Computed values

| compound | symmetry | system | theory | remark | result |
|---|---|---|---|---|---|
| hexagonal GeO2 | - | - | LDA | doubtful | mean NN distance 1.741 Å; ⟨d_NN⟩ (Ge site, 4-fold coordination) 1.745 Å |
| CdZrCSe | #156 | [0001] axis strained by +2%, remaining dimensions unchanged | GGA-PBE | - | mean NN distance 2.232 Å; distance from cadmium to the closest atom in its first coordination shell 2.347 Å; longest Cd bond length in the first coordination shell 2.347 Å |
| CsRbGeI6 | #216 | using the CsRbSnI6 cell parameters | GGA-PBEsol | - | mean NN distance 3.054 Å; ⟨d_NN⟩ (Ge site, 6-fold coordination) 2.763 Å |
| ordered Mg0.25Zn0.75O | #156 | ε_biax = +1% in the (0001) plane, all other strains zero | r²SCAN | - | mean NN distance 1.987 Å; distance from zinc to the closest atom in its first coordination shell 1.988 Å; longest Zn bond length in the first coordination shell 2.001 Å |
| Ir3Si | #221 | using the Ni3Si cell parameters | GGA-PBE | - | mean NN distance 2.479 Å; ⟨d_NN⟩ (Ir site, 12-fold coordination) 2.479 Å |
| Ba2SiN2Cl2 | #12 | using the Sr2SiN2Cl2 cell parameters | GGA-PBE | - | mean NN distance 2.300 Å; ⟨d_NN⟩ (Ba site, 3-fold coordination) 2.634 Å |
| BaSiN2 | P-6m2 | on the lattice of PbSiN2 | rev-vdW-DF2 | - | mean NN distance 2.049 Å; ⟨d_NN⟩ (Ba site, 3-fold coordination) 2.049 Å |
| BaCaHfZrO6 | I-4 | +1% biaxial strain in the (100) plane, other dimensions held | r²SCAN | - | mean NN distance 2.202 Å; distance from hafnium to the closest atom in its first coordination shell 2.084 Å; longest Hf bond length in the first coordination shell 2.095 Å |
| Ba2Sb | #139 | +5.4% [110]/[001] shear strain | GGA-PBE | - | mean NN distance 3.576 Å; distance from antimony to the closest atom in its first coordination shell 3.545 Å; longest Sb bond length in the first coordination shell 3.949 Å |
| wurtzite BeO | #186 | ε_biax = +1% in the (0001) plane, all other strains zero | GGA-PBEsol | - | mean NN distance 1.658 Å; distance from beryllium to the closest atom in its first coordination shell 1.658 Å; longest Be bond length in the first coordination shell 1.659 Å |
| ordered Cd0.5Zn0.5Te | #115 | ε_biax = -3% in the (001) plane, all other strains zero | GGA-PBE | - | mean NN distance 2.680 Å; distance from cadmium to the closest atom in its first coordination shell 2.796 Å; longest Cd bond length in the first coordination shell 2.796 Å |
| Hf4CAs4 | #139 | using the Hf4CP4 cell parameters | GGA-PBEsol | - | mean NN distance 2.409 Å; mean distance between the As site and its first-shell neighbors 2.648 Å |
| Ca6As2Cl3Br3 | Pmmm | -4.5% biaxial strain in the (001) plane, other dimensions held | GGA-PBEsol | - | mean NN distance 2.740 Å; distance from bromine to the closest atom in its first coordination shell 2.733 Å; longest Br bond length in the first coordination shell 2.894 Å |
| CdZnW2O8 | #3 | ε_biax = -3% in the (001) plane, all other strains zero | GGA-PBEsol | - | mean NN distance 1.879 Å; distance from oxygen to the closest atom in its first coordination shell 1.791 Å; longest O bond length in the first coordination shell 2.397 Å |
| Hf3Zr2C4N | #8 | ε_biax = -3% in the (100) plane, all other strains zero | GGA-PBEsol | - | mean NN distance 2.237 Å; distance from zirconium to the closest atom in its first coordination shell 2.245 Å; longest Zr bond length in the first coordination shell 2.303 Å |
| FePt2Ni9 | #65 | ε_biax = +4.5% in the (001) plane, all other strains zero | GGA-PBE | - | mean NN distance 2.589 Å; distance from iron to the closest atom in its first coordination shell 2.558 Å; longest Fe bond length in the first coordination shell 2.680 Å |